Calculated properties

Formula	Symmetry	Method	HSE06 mean phonon frequency ⟨ω⟩ [cm^-1]	HSE06 zero-point energy [meV per atom]	HSE06-calculated lowest vibrational frequency among modes that double the unit cell (negative for an unstable mode) [cm^-1]	Maximum phonon frequency (HSE06) [cm^-1]	per-axis RMS thermal displacement of Sr atoms at 0 K from HSE06 [angstrom]	HSE06 mean force constant of Sr [N/m]
SrCd3O4	R-3m, no. 166	harmonic phonons in HSE06 (as a correction to r2SCAN's)	226	42.1	37	499	0.0379	152